Sc₂VRh₅B₂ (P4/mbm); r2SCAN meta-GGA; average Bader charge of Sc 1.65 e; average Bader charge of V 1.12 e; average Bader charge of Rh -0.84 e; average Bader charge of B -0.12 e
TaFeIr₂ (P4/mmm); r2SCAN meta-GGA; average Bader charge of Ta 1.63 e; average Bader charge of Fe 0.45 e; average Bader charge of Ir -1.04 e
U(PO₄)F₂ (Pmmn); r²SCAN+rVV10; average Bader charge of U 3.09 e; average Bader charge of P 3.91 e; average Bader charge of O -1.44 e; average Bader charge of F -0.61 e
YCu₄Si₃ (P4/mmm); r2SCAN meta-GGA; average Bader charge of Y 1.70 e; average Bader charge of Cu -0.19 e; average Bader charge of Si -0.31 e
VCoNiIr (Pmmm); r2SCAN meta-GGA; average Bader charge of V 1.24 e; average Bader charge of Co 0.02 e; average Bader charge of Ni -0.21 e; average Bader charge of Ir -1.05 e
Y₂NBr₂Cl (C2/m); r²SCAN+rVV10; average Bader charge of Y 2.04 e; average Bader charge of N -1.85 e; average Bader charge of Br -0.72 e; average Bader charge of Cl -0.78 e
CuNi₃O₄ (Cmmm); r²SCAN+U; average Bader charge of Cu 1.18 e; average Bader charge of Ni 1.30 e; average Bader charge of O -1.27 e
Hf₄AuC₂Bi (P-6m2); r2SCAN meta-GGA; average Bader charge of Hf 1.72 e; average Bader charge of Au -1.42 e; average Bader charge of C -2.28 e; average Bader charge of Bi -0.91 e
Cs3Pa2UAs6 (C2/m); r²SCAN+rVV10; average Bader charge of Cs 0.73 e; average Bader charge of Pa 1.91 e; average Bader charge of U 1.75 e; average Bader charge of As -1.29 e
HgPuI₃ (P-1); r²SCAN+rVV10; average Bader charge of Hg -0.01 e; average Bader charge of Pu 1.75 e; average Bader charge of I -0.58 e
NaTeF₅ (sodium pentafluorotellurate(IV)) (Pnma); r2SCAN meta-GGA; average Bader charge of Na 0.92 e; average Bader charge of Te 2.77 e; average Bader charge of F -0.74 e
Y₆Ge₂Te₃Se (C2/m); r²SCAN+rVV10; average Bader charge of Y 1.71 e; average Bader charge of Ge -2.18 e; average Bader charge of Te -1.44 e; average Bader charge of Se -1.59 e
Zr6Cu5Al (Immm); r2SCAN meta-GGA; average Bader charge of Zr 1.20 e; average Bader charge of Cu -1.26 e; average Bader charge of Al -0.93 e
Ba₄Y₂Cu₆O₁₃ (YBCO6.5) (Fmmm); r²SCAN+U; average Bader charge of Ba 1.55 e; average Bader charge of Y 2.24 e; average Bader charge of Cu 1.01 e; average Bader charge of O -1.29 e
C₂H₄LiO₅P (P2₁/c); r²SCAN+rVV10; average Bader charge of Li 0.91 e; average Bader charge of H 0.39 e; average Bader charge of C 0.51 e; average Bader charge of P 3.66 e; average Bader charge of O -1.43 e
Mg₄AgZn₃ (R-3m); r2SCAN meta-GGA; average Bader charge of Mg 1.55 e; average Bader charge of Ag -1.78 e; average Bader charge of Zn -1.47 e
HfZr₂TiCu₂ (P4mm); r2SCAN meta-GGA; average Bader charge of Hf 0.39 e; average Bader charge of Zr 0.68 e; average Bader charge of Ti 0.92 e; average Bader charge of Cu -1.24 e
Sc₄Co₂Pt (R-3m); r2SCAN meta-GGA; average Bader charge of Sc 1.41 e; average Bader charge of Co -1.77 e; average Bader charge of Pt -2.10 e
CsPtUO₆ (Imma); r2SCAN meta-GGA; average Bader charge of Cs 0.91 e; average Bader charge of Pt 1.93 e; average Bader charge of U 3.01 e; average Bader charge of O -0.98 e
K₃MgCd₂Cl₉ (P-3m1); r²SCAN+rVV10; average Bader charge of K 0.90 e; average Bader charge of Mg 1.74 e; average Bader charge of Cd 1.25 e; average Bader charge of Cl -0.77 e
Y4CoIr (C2/c); r2SCAN meta-GGA; average Bader charge of Y 1.31 e; average Bader charge of Co -2.19 e; average Bader charge of Ir -3.04 e
Th6Sb3AsP2 (C2/m); r²SCAN+rVV10; average Bader charge of Th 1.76 e; average Bader charge of Sb -1.58 e; average Bader charge of As -1.83 e; average Bader charge of P -2.00 e
BaCaPdAl (R3m); r²SCAN+rVV10; average Bader charge of Ba 0.86 e; average Bader charge of Ca 0.94 e; average Bader charge of Pd -2.49 e; average Bader charge of Al 0.68 e
Hf₆FeZn₅ (Immm); r2SCAN meta-GGA; average Bader charge of Hf 1.14 e; average Bader charge of Fe -1.40 e; average Bader charge of Zn -1.09 e
CaCo2GeAs (I4mm); r2SCAN meta-GGA; average Bader charge of Ca 1.40 e; average Bader charge of Co -0.11 e; average Bader charge of Ge -0.41 e; average Bader charge of As -0.78 e
Y6P3TeSe2 (C2/m); r2SCAN meta-GGA; average Bader charge of Y 1.78 e; average Bader charge of P -2.08 e; average Bader charge of Te -1.42 e; average Bader charge of Se -1.50 e
Sr₂PdAu₃Zn₄ (P-4m2); r2SCAN meta-GGA; average Bader charge of Sr 1.45 e; average Bader charge of Pd -0.69 e; average Bader charge of Au -1.08 e; average Bader charge of Zn 0.26 e
C₈H₆BCl₂N (P-1); r²SCAN+rVV10; average Bader charge of C -0.05 e; average Bader charge of H 0.08 e; average Bader charge of B 2.07 e; average Bader charge of N -1.59 e; average Bader charge of Cl -0.29 e
Cs₃CaSn₂Br₉ (P-3m1); r²SCAN+rVV10; average Bader charge of Cs 0.88 e; average Bader charge of Ca 1.53 e; average Bader charge of Sn 1.21 e; average Bader charge of Br -0.73 e
LaYMg (I4mm); r2SCAN meta-GGA; average Bader charge of La 0.34 e; average Bader charge of Y 0.50 e; average Bader charge of Mg -0.75 e
YZr₂Ga₆ (P6/mmm); r2SCAN meta-GGA; average Bader charge of Y 1.57 e; average Bader charge of Zr 1.44 e; average Bader charge of Ga -0.74 e
K₃Tl₃PbBr₈ (R-3m); r²SCAN+rVV10; average Bader charge of K 0.84 e; average Bader charge of Tl 0.68 e; average Bader charge of Pb 1.19 e; average Bader charge of Br -0.72 e